First-principles data

PtPdS2 (Pmm2), Sb_Pt center (site 2 of 2), 1 out of 8 by GGA-PBEsol => lattice parameter a 3.495 Å, b 6.139 Å, c lattice constant 7.007 Å, ⟨d⟩ from the doped site to its 4 NNs 2.586 Å, atomic volume change ΔΩ/Ω0 2.446 %
ordered Hf0.2Zr0.8N (I4/m) by rev-vdW-DF2 => density of electronic states g(E) within roughly 0.4 eV on either side of the Fermi level 0.324 states/eV per atom
Cd6S5Se (P3m1), neutral Se_S center (site 5 of 5), 36 atoms per supercell by GGA-PBE => calculated largest Eg near the Fermi energy 0.810 eV, calculated highest occupied to lowest unoccupied eigenvalue gap 0.810 eV
RhAl (R-3m) by GGA-PBE (remark: doubtful) => density of electronic states g(E) within roughly 0.4 eV on either side of the Fermi level 0.298 states/eV per atom
HfZrSi2 (P21/m), (100) surface, 15.9 Å film by optB88-vdW (remark: doubtful: it includes the strain energy of another functional's geometry) => surface energy γ 1.9 J/m^2
SnTiZrSe6, free-standing 2D crystal by GGA-PBEsol => density of electronic states g(E) within roughly 0.4 eV on either side of the Fermi level 0.189 states/eV per atom
Ta2YLaO8 (C2), neutral V_Ta center (site 2 of 2), 24 atoms per supercell by HSE06@PBE => calculated largest Eg near the Fermi energy 3.565 eV, calculated highest occupied to lowest unoccupied eigenvalue gap 1.867 eV, total spin moment ms of the cell 1 μ_B, largest single-site spin moment (m_max) 0.266 μ_B
elemental tin (P63/mmc) by GGA-PBEsol => lattice parameter a 4.618 Å, c lattice constant 15.12 Å
PAsO4 (Pnma) by r2SCAN+D3(BJ) (remark: doubtful) => orientationally averaged effective hole mass (harmonic average) 3.444 m0
MnTi2B6 (R-3m) by GGA-PBE => max. Γ phonon freq. (computed cell) 919.5 1/cm, VRH Poisson's ratio 0.157, vL (polycrystal) 10.27 km s⁻¹, shear sound speed (polycrystalline) 6.550 km s⁻¹, θD from the mean sound velocity 1057 K
Sc4O3SeS2 (C2) by LDA (remark: doubtful: it includes the strain energy of another functional's geometry) => formation energy from the elements -2.7 eV/atom
Y2CH2(11-20) surface (P-3m1), 5.4 Å thin film by GGA-PBE => density of electronic states g(E) within roughly 0.2 eV on either side of the Fermi level 0.273 states/eV per atom
C49 TiSi2 (Cmcm), (001) surface, 12.5 Å film by PW91 => work function φ 4.5 eV; vs expt.: TiSi2 (Fddd): work function 4 eV
VTiO4(010) surface (Cmmm), 13.2 Å thin film by GGA-PBE => mean NN distance 1.877 Å, slab thickness d between the centres of the outermost atoms 12.48 Å, shortest interatomic distance d_min 1.788 Å
half-Heusler MnNiSb(110) surface, 6.2 Å thin film by LDA (remark: doubtful: it includes the strain energy of another functional's geometry) => surface energy γ 1.7 J/m^2
VLiO2(11-20) surface (R-3m), 6.9 Å thin film by AM05 => surface energy γ 1.6 J/m^2
Mg2Cl3Br (P-6m2) by revTPSS => electron effective mass 0.38 m0
ordered Mg0.125Zn0.875O (Pm) by GGA-PBE => lattice parameter a 5.678 Å, b 3.286 Å, c lattice constant 10.56 Å
Zr2CN (P4/mmm) by WC (remark: doubtful: it includes the strain energy of another functional's geometry) => enthalpy of mixing ΔH_mix from the Fm-3m end members ZrN and ZrC -44.48 meV atom⁻¹
Ti2PbBaO6 (R3m) by SevenNet-l3i5 (machine-learned potential) => V/N 13 Å³ per atom
Nb3CN2 (P-6m2), neutral V_C center, 24-atom supercell, referenced to the pure elements by r²SCAN => E_form 2.1 eV
InNbSi2 (R3m), (11-20) surface, 3.4 Å film by LDA (remark: doubtful: it includes the strain energy of another functional's geometry) => surface energy γ 1.2 J/m^2
1T-HfSe2 (P-3m1), sheet, 2 layers by HSE => calculated band gap 1.1 eV; vs expt.: bulk HfSe2 (P-3m1): band gap 1.1 eV
ordered Hf0.75Zr0.25S2 (P2/m), free-standing 2D crystal, 1-layer-thick film by rev-vdW-DF2 (remark: doubtful: it includes the strain energy of another functional's geometry) => formation energy from the elements -1.7 eV/atom